DFT-HSE06 predicts that LiSc(IO3)4 (P-1, no. 2) has a theoretical least direct gap of 4.86 eV, a theoretical band gap with spin-orbit coupling of 4.80 eV and a theoretical least direct gap with spin-orbit coupling of 4.80 eV.
DFT-HSE06 gives CsSrVSe4 (P2_1/m, no. 11) a theoretical least direct gap of 1.98 eV and a theoretical band gap with spin-orbit coupling of 1.85 eV.